PBEsol gives Fe₃Ni [Pm3̄m] (on the lattice of Fe3Pt) a density of states within about 0.2 eV of the Fermi level of 1.278 states/eV per atom, a spin polarisation near the Fermi level of -74.47 % and a largest spin moment on one atom of 2.762 μB.
PBE gives PbP [Fm3̄m] (at 4 GPa) a density of states within about 0.2 eV of the Fermi level of 0.351 states/eV per atom and a mean Fermi velocity of 13.27 10⁵ m/s.
PBE predicts that HfTaAlC [P3̄m1] (on the lattice of TiTaAlC) has a density of states within about 0.2 eV of the Fermi level of 0.315 states/eV per atom.
r2SCAN predicts that BeSnCTe [I212121] (remark: doubtful) has a density of states within about 0.2 eV of the Fermi level of 0.102 states/eV per atom.
PBE gives Cr2CN [P-6m2] (-4.5% uniaxial strain along [0001], other dimensions held) a density of states within about 0.2 eV of the Fermi level of 0.459 states/eV per atom, an energy relative to the unstrained cell of 47.51 meV/atom and a uniaxial stress, positive in tension of -42.57 GPa.
PW91 gives PtNi₃SiGe₃ [Pm] (+4.5% shear strain between [100] and [010]) a density of states within about 0.2 eV of the Fermi level of 0.353 states/eV per atom.
PBE predicts that Hf₂HgN₂ [P4mm] has a density of states within about 0.2 eV of the Fermi level of 0.419 states/eV per atom.
PBEsol gives Cd₇Ge [P4/mmm] a density of states within about 0.2 eV of the Fermi level of 0.389 states/eV per atom.